DFT results

[PBEsol] cubic perovskite cesium cadmium fluoride, +3% (111) biaxial strain: computed direct band gap = 4.095 eV
[PET-OMAD-S (machine-learned potential)] PtCdSeTe (space group P4/mmm): polycrystalline shear modulus in the Voigt-Reuss-Hill approximation = 28.12 GPa, Hill-averaged Young's modulus = 76.93 GPa, second-order elastic constant C11 = 137.8 GPa, second-order elastic constant C12 = 111.7 GPa, second-order elastic constant C13 = 46.16 GPa, second-order elastic constant C33 = 191.5 GPa
[HSE06@PBE] SnSSe, two-dimensional crystal, uniaxial Δa/a_0 = +2.4%, with a the shortest lattice vector (remark: doubtful): ionisation energy = 6.90 eV
[PBEsol] PtCoOSe (space group R3m), -0.8% (0001) biaxial strain: unit-cell edge length a = 3.043 angstrom, unit cell dimension c = 19.92 angstrom, calculated density = 10.88 g/cm^3, nearest-neighbor distance averaged over all atoms = 2.045 angstrom, shortest Pt–neighbor distance in the first coordination shell = 1.978 angstrom, largest Pt–ligand distance in the first coordination shell = 1.978 angstrom